When Fe2Pd5Pt2 (space group #12) is calculated with r²SCAN, the heat of formation is -0.15 eV/atom.
We ran r²SCAN on Sr5LaV2O7N3 (space group #4) and found that its heat of formation is -2.59 eV/atom.
We ran r²SCAN on the V_N⁰ defect in Sc3Ti2N5 (space group #166) and found that its total magnetic moment change ΔM upon vacancy formation is 0.00 μB.
When PbAs2O6 (space group P-31m) is calculated with HSE06 with spin-orbit coupling where it matters, over all directions, the m_e* is 0.38 mₑ.
When CsLaCo2Ni2Ge4 (space group #115) is calculated with r²SCAN, the bulk modulus B is 50 GPa.
We ran r2SCAN+rVV10 on Sr4Cd2As2Se3 (space group #164) and found that its V/N is 28.2 Å3/atom.
We ran r²SCAN on the (110) surface plane of tetrasodium orthosilicate (Na4SiO4) (space group #114) and found that its ionization energy is 3.89 eV.
When Ba2Nd2Cd2H (space group P-4m2) is calculated with r2SCAN+rVV10, the V/N is 32.3 Å3/atom.
When the BaAu2O2 (103) surface (space group #141) is calculated with r2SCAN+rVV10, the ionization energy is 4.52 eV.
When defect chalcopyrite CdGa2Se4 (space group I-4) is calculated with HSE06, the calculated smallest direct gap is 2.44 eV and the calculated E_g (with SOC) is 2.29 eV. Measurements on it find a smallest direct gap of 2.41 eV (direct, optical absorption) and a band gap of 2.43 eV (single crystal, photoelectric measurements).
We ran r²SCAN on the Ag_i defect in In2Cr3O12 (space group #14) and found that its binding energy (BE) of one additional Ag atom is -0.63 eV, its ΔV on adding one Ag atom is 1.5 Å3 and its change in total cell magnetisation on addition of one silver atom is 1 μB.
We ran r²SCAN on Ru3IrSi4 (space group #146) and found that its V/N is 13.2 Å3/atom.
We ran PBEsol on the Co2GaGe2 (01-11) surface (space group #164) (NSP calculation) and found that its WF is 4.60 eV.
We ran r²SCAN on 2H-silicon carbide (space group #186) and found that its calculated density is 3.22 g/cm³, its E_hull (compound itself excluded from the hull) is -290 meV per atom and its energy of cohesion is 6.43 eV/atom. In experiments on it, the density is 3.2 g/cm³ (2H wurtzite, single crystal, X-ray density, X-ray diffraction). In experiments on SiC (β, F-43m), the cohesive energy is 6.359 eV per atom (0 K, from formation enthalpies).
We ran HSE06 on Tl2WO6 (space group #60) and found that its V/N is 13.0 Å3/atom.
When LiCaCd3InO6 (space group C2) is calculated with r²SCAN, the magnetization M is 0.00 μ_B/atom.
We ran RPBE on the ReAlSi (001) surface (space group #129) and found that its ΔE_ads of undissociated CO at the RPBE level is -0.97 eV.
We ran r²SCAN on W3Ni4Pd5 (space group #47) and found that its heat of formation is -0.02 eV/atom.
We ran r²SCAN on a neutral N vacancy in CaSi7N10 (space group Pc) (N-rich) and found that its energy of formation is 4.75 eV.
When the SbTe3 (02-21) surface (space group #164) is calculated with r2SCAN+rVV10, the surface energy σ is 0.22 J/m^2.
We ran r²SCAN on bismuth scandate (BiScO3) (space group #87) and found that its magnetization M is 0.00 μ_B/atom.
When beta-silver(I) telluride (element: Ag, temperature: 600, vacancies: 0) is calculated with PET-MAD corrected by r2SCAN, by classical dynamics, the log₁₀ Ag tracer diffusivity (or upper bound) in the defect-free crystal at 600 K from MD with a DFT-corrected potential is -4.70 cm²/s and the activation energy of silver self-diffusion in the defect-free crystal from molecular dynamics with a DFT-corrected interatomic potential is 0.14 eV.
When CoScO3 (space group #73) is calculated with r²SCAN, the maximum magnetic moment on an individual atom is 2.83 μB, the μ_0M is 0.00 T and the energy gain of the FM state over the most stable alternative spin configuration is -93 meV per magnetic atom.
We ran r2SCAN+rVV10 on ordered Mg0.25Zn0.75Te (space group #215) and found that its magnetization M is 0.00 μ_B/atom.